Simulation summary

A random distribution of aluminum vacancies in Ni5Al3 (Cmmm) (6.2 defects per 100 lattice sites, i.e. 17% of the Al sublattice, static lattice, directionally averaged) was studied in LDA + Kubo-Greenwood on PBEsol geometries (remark: not checked against measurements), where its residual resistivity equals 73.8 μΩ cm and its residual resistivity per defect concentration equals 12 μΩ cm per % of sites.

a free-standing (111) film of 5 cation layers cut from polar orthorhombic (Pca21) ZrO2 (polar axis c, 1×2 cell, with 1 × (OH⁻ added on the positive face and H⁺ added on the negative face) per 92 Å² cell) was studied in PBEsol on r2SCAN+rVV10 geometries (remark: not checked against measurements), where its energy of the crystal that it was cut from relative to the bulk monoclinic (P21/c) phase equals 52.3 meV per cation.

Within DD-PBE0 on HSE06 geometries, Ge on Si's site next to interstitial O in α-quartz SiO2 (P3221) (charge +2, spin 1, about C1 symmetry, nucleus: O with 1 O at 1.22 Å, part of the defect and with the most spin) is found to have an isotropic ¹⁷O hyperfine coupling a of -56.5 MHz, an axial ¹⁷O hyperfine coupling b (A∥ = a + 2b) of 58.5 MHz, a quadrupole coupling eQVzz/h of ¹⁷O of -7.45 MHz and a net spin on the atom (in its Voronoi cell) of 1.215 electrons.

gas-phase abstraction from Al(CH3)3 by atomic hydrogen to form Al(CH2)(CH3)2 and H2 was studied in ωB97M-V//ωB97X-D3(BJ), where its Eckart tunneling factor at the highest transition state (100 °C) equals 4.2, its Eckart tunneling factor at the highest transition state (200 °C) equals 2.4, its Eckart tunneling factor at the highest transition state (300 °C) equals 1.8 and its Eckart tunneling factor at the highest transition state (400 °C) equals 1.5.